Computed values

At the LAK on r2SCAN geometries level, a Zn atom (bonded to 3 O at 1.88 to 2.00 Å) in a-GaZnO (Ga:Zn = 5:1) (defect-free, quenched sample 6) (remark: such values missed their lab check; a learned potential made the glass) shows a ⁶⁷Zn quadrupolar coupling constant C_Q of 37.7 MHz.

According to DFT (r2SCAN), a Zn atom (bonded to 5 O; to 4 O without the defect; 3.67 Å from the defect) at interstitial H (charge -1; as H on metal; nearest metals Zn at 1.6 Å, Zn at 1.7 Å, Zn at 2.7 Å, Zn at 2.9 Å and Zn at 3.0 Å) in amorphous Ga-Zn oxide (Ga:Zn = 1:5) (remark: such values missed their lab check; a learned potential made the glass; usually not the lowest form at this charge; includes a lasting rearrangement of the glass; the sign means little, as η is near 1) has a ⁶⁷Zn quadrupolar coupling constant C_Q of 15.6 MHz and an asymmetry parameter η of the electric field gradient tensor of 0.90.

At the LAK on r2SCAN geometries level, a Zn atom (bonded to 4 O; 2.49 Å from the defect) at interstitial H (charge -1; as a hydroxyl; nearest metals Zn at 2.5 Å, In at 2.5 Å, Zn at 2.5 Å, Zn at 2.6 Å and In at 2.7 Å) in amorphous indium gallium zinc oxide with an atomic ratio of In:Ga:Zn = 2:1:3 (remark: such values missed their lab check; a learned potential made the glass; it may ionize in a larger cell; metals trap two of the electrons, and in HSE06 such forms are almost never as stable as charge +1) shows a ⁶⁷Zn quadrupolar coupling constant C_Q of 23.6 MHz.

According to LAK on r2SCAN geometries, a Zn atom (bonded to 5 O at 1.98 to 2.36 Å) in amorphous In-Zn oxide (In:Zn = 5:1) (defect-free, quenched sample 6) (remark: such values missed their lab check; a learned potential made the glass) has a ⁶⁷Zn quadrupolar coupling constant C_Q of -25.0 MHz.

According to r2SCAN with semicore states, a Zn atom (bonded to 4 O at 1.92 to 2.05 Å) in amorphous Ga-Zn oxide (Ga:Zn = 2:1) (defect-free, quenched sample 8) (remark: such values missed their lab check; a learned potential made the glass) has a ⁶⁷Zn quadrupolar coupling constant C_Q of 23.7 MHz.

According to HSE06 on r2SCAN geometries, a Zn atom (neighbours O at 1.93, 1.97, 1.98 and 2.13 Å; nearest metal Zn at 2.78 Å; 2.7 Å from the defect) at interstitial H (charge +1; as a hydroxyl; nearest metals Zn at 2.5 Å, Zn at 2.5 Å, Zn at 2.7 Å, Zn at 2.7 Å and In at 2.8 Å) in a-InZnO (In:Zn = 1:2) (remark: such values missed their lab check; a learned potential made the glass) has a ⁶⁷Zn quadrupolar coupling constant C_Q of 23.2 MHz and an asymmetry parameter η of the electric field gradient tensor of 0.66.

According to HSE06 on r2SCAN geometries, a Zn atom (bonded to 4 O; 3.40 Å from the defect) at an O vacancy (charge 0; the missing O was bonded to 1 In and 3 Zn; nearest metals Zn at 1.6 Å, Zn at 1.8 Å, Zn at 1.8 Å, In at 2.6 Å and Zn at 3.1 Å) in amorphous In-Zn oxide (In:Zn = 1:3) (remark: such values missed their lab check; a learned potential made the glass) has a ⁶⁷Zn quadrupolar coupling constant C_Q of -13.1 MHz.

At the HSE06 on r2SCAN geometries level, a Zn atom (bonded to 5 O; 2.54 Å from the defect) at interstitial H (charge +1; as a hydroxyl; nearest metals Ga at 2.3 Å, Zn at 2.4 Å, Zn at 2.5 Å, Zn at 2.7 Å and Ga at 2.9 Å) in amorphous In-Ga-Zn oxide (In:Ga:Zn = 1:3:2) (remark: such values missed their lab check; a learned potential made the glass; includes a lasting rearrangement of the glass) shows a ⁶⁷Zn quadrupolar coupling constant C_Q of -16.7 MHz.

According to DFT (r2SCAN), a Zn atom (bonded to 4 O; 2.38 Å from the defect) at an O vacancy (charge +2; the missing O was bonded to 2 Ga and 2 Zn; nearest metals Ga at 2.2 Å, Zn at 2.4 Å, Zn at 2.5 Å, Ga at 2.6 Å and Ga at 3.2 Å) in a-GaZnO (Ga:Zn = 1:1) (remark: such values missed their lab check; a learned potential made the glass) has a ⁶⁷Zn quadrupolar coupling constant C_Q of -32.2 MHz and an asymmetry parameter η of the electric field gradient tensor of 0.83.

According to LAK on r2SCAN geometries, a Zn atom (bonded to 5 O; 3.90 Å from the defect) at an O vacancy (charge +2; the missing O was bonded to 2 In and 2 Zn; nearest metals Zn at 1.8 Å, Zn at 2.0 Å, In at 2.4 Å, In at 2.4 Å and Ga at 3.1 Å) in amorphous indium gallium zinc oxide with an atomic ratio of In:Ga:Zn = 5:1:3 (remark: such values missed their lab check; a learned potential made the glass; includes a lasting rearrangement of the glass) has a ⁶⁷Zn quadrupolar coupling constant C_Q of 18.6 MHz.

At the HSE06 on r2SCAN geometries level, a Zn atom (bonded to 4 O; 3.82 Å from the defect) at an O vacancy with one H 2.3 Å away (charge -1; as H on metal; the missing O was bonded to 1 In and 3 Zn; the metals nearest to the vacant site are In at 1.9 Å, Zn at 2.0 Å, Zn at 2.2 Å, Zn at 2.2 Å and In at 3.0 Å) in amorphous In-Zn oxide (In:Zn = 1:1) (remark: such values missed their lab check; a learned potential made the glass; it may ionize in a larger cell; metals trap two of the electrons, and in HSE06 such forms are almost never as stable as charge +1) shows a ⁶⁷Zn quadrupolar coupling constant C_Q of -32.3 MHz.

According to DFT (r2SCAN), a Zn atom (bonded to 5 O; to 4 O without the defect; 3.13 Å from the defect) at an O vacancy (charge +2; the missing O was bonded to 1 In and 3 Zn; nearest metals Zn at 2.2 Å, Zn at 2.2 Å, Zn at 2.3 Å, In at 2.4 Å and Zn at 3.0 Å) in amorphous indium gallium zinc oxide with an atomic ratio of In:Ga:Zn = 1:3:6 (remark: such values missed their lab check; a learned potential made the glass; includes a lasting rearrangement of the glass) has a ⁶⁷Zn quadrupolar coupling constant C_Q of 23.7 MHz and an asymmetry parameter η of the electric field gradient tensor of 0.81.

At the HSE06 on r2SCAN geometries level, a Zn atom (bonded to 4 O; to 5 O without the defect; 3.87 Å from the defect) at an O vacancy (charge +2; the missing O was bonded to 1 In and 3 Zn; nearest metals Zn at 1.9 Å, Zn at 2.3 Å, Zn at 2.4 Å, In at 2.5 Å and In at 3.3 Å) in a-InZnO (In:Zn = 2:1) (remark: such values missed their lab check; a learned potential made the glass) shows a ⁶⁷Zn quadrupolar coupling constant C_Q of -24.4 MHz.

According to r2SCAN with semicore states, a Zn atom (bonded to 4 O at 1.95 to 2.03 Å) in amorphous indium gallium zinc oxide with an atomic ratio of In:Ga:Zn = 1:1:2 (defect-free, quenched sample 8) (remark: such values missed their lab check; a learned potential made the glass) has a ⁶⁷Zn quadrupolar coupling constant C_Q of -12.9 MHz.

According to r2SCAN with semicore states, a Zn atom (bonded to 5 O at 1.99 to 2.25 Å) in amorphous indium gallium zinc oxide with an atomic ratio of In:Ga:Zn = 1:1:4 (defect-free, quenched sample 6) (remark: such values missed their lab check; a learned potential made the glass) has a ⁶⁷Zn quadrupolar coupling constant C_Q of -12.3 MHz.

At the r2SCAN with semicore states level, a Zn atom (bonded to 4 O at 1.92 to 1.96 Å) in amorphous In-Ga-Zn oxide (In:Ga:Zn = 3:2:1) (defect-free, quenched sample 7) (remark: such values missed their lab check; a learned potential made the glass) shows a ⁶⁷Zn quadrupolar coupling constant C_Q of 8.0 MHz.